Computed values

Task: estimate the PBEsol result for the Al$_{\mathrm{In}}$ defect in orthorhombic InB$_{4}$P$_{5}$ [Imm2, no. 44] (1 in 5) (remark: doubtful: it relaxed to a cell whose proportions differ from the given one's by over 8%).
Answer: substitution energy E$_{sub}$ -1.40 eV

Q: What does r2SCAN give for tetragonal BaAl$_{2}$Si$_{2}$ (barium aluminum silicide) [I4/mmm, no. 139]?
A: The mean density of states in a window of roughly ±0.2 eV centred on E$_{F}$ is 0.218 states/eV per atom.

Task: estimate the rSCAN result for a neutral Rh-on-Ga antisite in Li2RhGa [F-43m] (32-atom cell).
Answer: mean density of states in a window of roughly ±0.4 eV centred on E$_{F}$ 0.394 states/eV per atom

Q: What does HSE06 give for trigonal Li$_{3}$CeSb$_{2}$ (lithium cerium antimonide) [P-3m1, no. 164]?
A: The highest spin magnetic moment among all atomic sites is 0.996 μ_B.

Q: What does PBEsol give for the Ca$_{\mathrm{Zr}}$ defect in cubic lanthanum zirconium oxide [Fd-3m, no. 227] (1 in 8)?
A: The cell spin magnetic moment is 1.995 μ_B and the highest spin magnetic moment among all atomic sites is 0.202 μ_B.

Q: What does HSE06+D3(BJ) give for the Sc$_{\mathrm{Hf}}$ defect (site 4 of 4) in trigonal Hf$_{4}$ZrS$_{2}$Se$_{8}$ [P3m1, no. 156] (1 in 12) (remark: doubtful: the k-mesh, or the interpolation on it, may be too coarse)?
A: The calculated widest DOS gap near the Fermi level E$_{F}$ is 0.548 eV.

Q: What does PBEsol give for a (001) slab of La$_{5}$RuTe$_{4}$ (lanthanum ruthenium telluride) (about 10 Å thick (on the ordered crystal's own axes), with Ti for the outermost Ru)?
A: The mean density of states in a window of roughly ±0.2 eV centred on E$_{F}$ is 0.869 states/eV per atom, the spin polarization P close to the Fermi level is 23.98 % and the highest spin magnetic moment among all atomic sites is 1.896 μ_B.

Task: estimate the PBEsol result for the (101) surface of Co2ZnAl3 [P4/mmm] (5.5 Å film).
Answer: mean density of states in a window of roughly ±0.2 eV centred on E$_{F}$ 0.696 states/eV per atom, spin polarization P close to the Fermi level -20.65 % and highest spin magnetic moment among all atomic sites 0.631 μ_B

Q: What does vdW-DF-C09 give for the Ag$_{\mathrm{Au}}$ defect in rhombohedral Co$_{2}$AuSi$_{4}$ (cobalt gold silicide) [R-3m, no. 166] (1 in 4) (remark: doubtful: it includes the strain energy of another functional's geometry)?
A: The substitution energy E$_{sub}$ is 0.59 eV.

Task: estimate the HSE06 result for Hf$_{2}$AlC MAX phase (11-20) [P6$_{3}$/mmc, no. 194] (8.1 Å film).
Answer: mean density of states in a window of roughly ±0.2 eV centred on E$_{F}$ 0.508 states/eV per atom

Q: What does r2SCAN give for the Li$_{\mathrm{Pd}}$ defect (site 2 of 5) in tetragonal intermetallic HfPd$_{12}$In$_{3}$ [P4/mmm, no. 123] (1 in 24)?
A: The substitution energy E$_{sub}$ is -0.53 eV.

Q: What does PBEsol give for the v$_{\mathrm{Te}}^{×}$ defect (site 2 of 2) in trigonal Ge$_{6}$SSe$_{3}$Te$_{2}$ [P3m1, no. 156] (36-atom cell, from the pure elements)?
A: The defect formation energy is 2.19 eV.

Task: estimate the PBEsol result for tetragonal Ca$_{4}$Ru$_{4}$BC$_{3}$ [I4mm, no. 107].
Answer: mean density of states in a window of roughly ±0.4 eV centred on E$_{F}$ 0.531 states/eV per atom, G$_{VRH}$ 40.08 GPa, Young's modulus (Voigt–Reuss–Hill average) 97.44 GPa, highest zone-center phonon frequency of the computed cell 604.6 cm^-1, ΔE$_{mix}$ vs. P4/nmm CaRuB and P4/nmm CaRuC -9.948 meV per atom and longitudinal wave velocity of the polycrystalline aggregate 4.951 km/s

Task: estimate the PBEsol result for monoclinic KYSiS$_{4}$ [P2$_{1}$, no. 4].
Answer: mean atomic volume 24.0 Å³ per atom

Q: What does MACE-MPA-0 (machine-learned potential) give for rhombohedral NiTeS$_{2}$ [R-3m, no. 166]?
A: The elastic constant C$_{44}$ is 2.90 GPa and the ν$_{H}$ is 0.426.

Q: What does LDA give for rhombohedral Mo$_{2}$AlC (molybdenum aluminum carbide) [R3m, no. 160]?
A: The mean density of states in a window of roughly ±0.2 eV centred on E$_{F}$ is 0.538 states/eV per atom and the average band velocity magnitude at E$_{F}$ is 4.367 10⁵ m/s.

Task: estimate the PBEsol result for NbMnCoGa [F-43m].
Answer: elastic constant C$_{44}$ 114.5 GPa, ν$_{H}$ 0.297, longitudinal wave velocity of the polycrystalline aggregate 6.366 km/s, transverse sound velocity v$_{t}$ of the polycrystalline aggregate 3.422 km/s and Debye temperature from elastic wave velocities 488.1 K

Q: What does r2SCAN give for the Ga$_{\mathrm{Sn}}$ defect in tetragonal RbSn$_{2}$Cl$_{5}$ (rubidium tin chloride) [I4/mcm, no. 140] (25% Ga)?
A: The lattice constant a is 8.090 Å, the c lattice constant is 14.33 Å, the ⟨d⟩ from the doped site to its 8 NNs is 3.113 Å and the change in average atomic volume is -0.312 %.

Task: estimate the HSE06 result for rhombohedral Sr$_{2}$LaSc$_{3}$Sn$_{2}$O$_{12}$ [R3, no. 146].
Answer: ΔE$_{mix}$ vs. R3 SrLa$_{2}$SnO$_{6}$ and R3 SrSc$_{2}$SnO$_{6}$ -23.09 meV per atom

Task: estimate the r²SCAN+SOC result for orthorhombic intermetallic Ir$_{4}$AgCu [Amm2, no. 38].
Answer: mean density of states in a window of roughly ±0.4 eV centred on E$_{F}$ 1.101 states/eV per atom

Task: estimate the vdW-DF-cx result for the Sr$_{\mathrm{Ca}}$ defect in cubic intermetallic CaMgAl$_{4}$ [F-43m, no. 216] (1 in 8) (remark: doubtful).
Answer: mean density of states in a window of roughly ±0.4 eV centred on E$_{F}$ 0.538 states/eV per atom

Q: What does PET-MAD-S 1.6 (machine-learned potential) give for a neutral Ag vacancy in NiAgCu5 [I4mm] (35-atom cell, from the pure elements)?
A: The defect formation energy is 0.46 eV.

Q: What does HSE06 give for Mg4IrRhGe2 [P-6m2] (remark: doubtful)?
A: The mean density of states in a window of roughly ±0.4 eV centred on E$_{F}$ is 0.203 states/eV per atom.

Q: What does HSE12s give for the v$_{\mathrm{Au}}^{×}$ defect (site 4 of 7) in orthorhombic intermetallic PdAu$_{14}$In [Amm2, no. 38] (32-atom cell)?
A: The mean density of states in a window of roughly ±0.4 eV centred on E$_{F}$ is 0.225 states/eV per atom.

Q: What does r2SCAN give for the O$_{\mathrm{i}}^{×}$ defect in rhombohedral intermetallic La$_{3}$Pd$_{4}$ [R-3, no. 148] (28-atom cell)?
A: The mean density of states in a window of roughly ±0.4 eV centred on E$_{F}$ is 0.512 states/eV per atom.

Task: estimate the HSE06 result for the Mn$_{\mathrm{Fe}}$ defect in rhombohedral Fe$_{3}$Te$_{8}$ (iron telluride) [R-3, no. 148] (1 in 9).
Answer: cell spin magnetic moment 14.95 μ_B and highest spin magnetic moment among all atomic sites 4.357 μ_B

Task: estimate the TASK result for a sheet of YGaI4 [C2/m] (2 layers).
Answer: ionization potential (IP) 5.44 eV

Q: What does HSE06 give for the (110) face of monoclinic Ta$_{4}$Nb$_{2}$C$_{5}$ (tantalum niobium carbide) [C2/m, no. 12] (4.5 Å film) (remark: doubtful: it includes the strain energy of another functional's geometry)?
A: The surface formation energy is 3.14 J/m^2.

Q: What does r2SCAN give for tetragonal intermetallic Nb$_{3}$Ru$_{4}$Cu (100) [I4/mmm, no. 139] (6.6 Å film)?
A: The surface formation energy is 2.56 J/m^2.

Task: estimate the LDA result for Sb substituting for Sn in Pb5Sn2Se7 [P-1] (1 in 4).
Answer: calculated electronic gap between occupied and empty levels 0.000 eV

Task: estimate the SOGGA result for orthorhombic intermetallic LaZrCu (001) [Cmcm, no. 63] (12.3 Å film) (remark: doubtful: it includes the strain energy of another functional's geometry).
Answer: surface formation energy 1.34 J/m^2

Task: estimate the AM05 result for YScSe2 [Cm].
Answer: mean density of states in a window of roughly ±0.4 eV centred on E$_{F}$ 0.451 states/eV per atom